HSE06 hybrid DFT gives Cs₃V₂O₅F₄ in P1 a calculated least direct gap of 3.96 eV.
HSE06 hybrid DFT gives ordered Rb₀.₅K₀.₅C in Pnma a calculated least direct gap of 5.06 eV.
r2SCAN+U+rVV10 predicts that K2Mn5Cl12 in C2/m has a calculated least direct gap of 3.73 eV.
r2SCAN meta-GGA gives LiFeS₂ in R3 a calculated least direct gap of 1.40 eV.
HSE06 hybrid DFT gives Bi₂MoO₅Br₂ in Amm2 a calculated least direct gap of 2.83 eV.
HSE06 hybrid DFT gives Janus SnSeS a calculated least direct gap of 2.19 eV.
HSE06 hybrid DFT gives Cs₂ScInBr₆ in Fm-3m a calculated least direct gap of 3.20 eV.
DFT (PBE) gives K₂NaGaAs₂ in Ibam a calculated least direct gap of 0.80 eV.
r2SCAN meta-GGA gives Tl₂CuF₄ in Cmce a calculated least direct gap of 1.52 eV.
HSEsol gives Li₄BaBi₂ in R-3m a calculated least direct gap of 1.23 eV, a calculated band gap with spin-orbit coupling of 0.20 eV, a density of 5.48 g/cm³ and an energy above competing phases of -9 meV/atom.
HSE06 hybrid DFT gives KNbCl₆ in P-6c2 a calculated least direct gap of 3.43 eV.
HSE06 hybrid DFT predicts that PtI₃Cl in Pc has a calculated least direct gap of 1.47 eV.
r2SCANh gives KSbTe₂ in C2/c a calculated least direct gap of 1.66 eV and a density of 4.23 g/cm³.
HSE06 hybrid DFT predicts that LaYO₃ in Cm has a calculated least direct gap of 5.29 eV.
HSE06 hybrid DFT gives CsPb₂Br₅ in Cmmm a calculated least direct gap of 2.58 eV.
HSE06 hybrid DFT predicts that Cs₄Zn₂TeS₃ in Cm has a calculated least direct gap of 3.51 eV.